r2SCAN meta-GGA gives BaPbCdO2Br2 [Cm] a formation energy per atom of -1.8 eV/atom.

MACE-MPA-0 (machine-learned potential) predicts that B5Bi2As2Sb [R3m] ((0001)-plane biaxial strain: +1%) (remark: without LO-TO splitting) has a top zone-centre optical mode of 495 cm^-1.

HISS predicts that Y2CuAu [Fm-3m] (on the lattice of Y2CuGa) (remark: without LO-TO splitting) has a top zone-centre optical mode of 171 cm^-1.

PET-MAD-S 1.6 (machine-learned potential) predicts that ordered Ta0.375Nb0.625 [P4/mmm] has a modulus of rigidity (Hill average) of 21.35 GPa, a VRH-averaged elastic modulus E of 60.35 GPa, an elastic stiffness constant C11 of 144.6 GPa, an elastic stiffness constant C12 of 101.1 GPa, an elastic stiffness constant C13 of 101.8 GPa and an elastic stiffness constant C33 of 141.4 GPa.

PET-OMat-S (machine-learned potential) predicts that Ta2NbMo3 [P4/mmm] has a modulus of rigidity (Hill average) of 58.17 GPa, a VRH-averaged elastic modulus E of 160.3 GPa, an elastic stiffness constant C11 of 343.8 GPa, an elastic stiffness constant C12 of 155.3 GPa, an elastic stiffness constant C13 of 155.5 GPa and an elastic stiffness constant C33 of 345.1 GPa.

DFT (PBEsol) gives Co2TaSi3 [P-4m2] a B0 of 198 GPa.

SevenNet-0 (machine-learned potential) gives Y3AlAs4 [R3m] an elastic stiffness constant C44 of 8.57 GPa, a νH of 0.390, a polycrystalline P-wave velocity of 4.199 km s⁻¹, a polycrystalline transverse sound velocity of 1.783 km s⁻¹ and a Debye temperature ΘD from the average sound velocity of 189.8 K.

r2SCAN+SOC gives ordered NaInS1.5Se0.5 [C2] a formation energy per atom of -1.1 eV/atom.

MACE-MPA-0 (machine-learned potential) predicts that RbScGeCl6 [P312] ((10-10)-plane biaxial strain: -2.25%) (remark: without LO-TO splitting) has a top zone-centre optical mode of 283 cm^-1.

PET-OMat-S (machine-learned potential) predicts that Ir7Ga [Fm-3m] has a modulus of rigidity (Hill average) of 164.1 GPa, a VRH-averaged elastic modulus E of 418.2 GPa, an elastic stiffness constant C11 of 463.9 GPa, an elastic stiffness constant C12 of 231.9 GPa, an elastic stiffness constant C44 of 206.9 GPa and a νH of 0.275.

r2SCAN+rVV10 gives Fe2Ga2S5 [P-3m1] (-1.2% [11-20] uniaxial strain) (remark: not the ground state; without LO-TO splitting) a top zone-centre optical mode of 440 cm^-1.

HSE06 hybrid DFT gives In2GaP2As [Cm] (on the lattice of In2GaP2Sb) a theoretical direct band gap of 0.691 eV.

HSE06+BSE predicts that ordered Cs0.5K0.5Br [R-3m] (under 1 GPa pressure) has a 589 nm refractive index with excitonic contributions included of 1.824.

Hartree-Fock predicts that Ga2Al5As2Sb5 [R3m] has a B0 of 65 GPa.

r2SCAN meta-GGA predicts that Ga2Te3 [Imm2] has a mass density of 5.373 g/cc, a mean NN distance of 2.599 angstrom, a length of lattice vector a of 4.185 angstrom, a b-axis lattice constant of 12.64 angstrom, a cell length c of 6.102 angstrom and an avg. 1NN shell distance (Te site) of 2.646 angstrom. When Ga2Te3 (zinc blende, F-43m) is measured, the density is 5.57 g/cm³.

DFT (PBEsol) gives Ru2Co3Ag [P4/mmm] (remark: doubtful) a lowest optical-branch frequency at the BZ center (negative for an imaginary mode) of 95.57 cm^-1.